DFT results

Formula, Case, Functional, Remark, Energy cost of releasing the etch product from the surface into the gas phase [eV]
amorphous Al₂O₃ with 7.2 F/nm², "reaction Al(NMe2)3* → Al vacancy + Al(NMe2)3(g) at a top Al atom (originally bonded to 2 O and 2 F), periodic surface cell, 1.11 nm² in area", ωB97M-V//r²SCAN+rVV10, "not checked against measurements; a state may be metastable; one patch of a glass that a learned potential made; the surface is metastable, as it has a lower form", 3.22
(112̄0) face of alpha-AlF₃, "reaction Al(hfac)* + 2 F* → Al vacancy + AlF2(hfac)(g) at a top Al atom (originally bonded to 5 F), periodic surface cell, 1.39 nm² in area", ωB97M-V//r²SCAN+rVV10, not checked against measurements, 4.44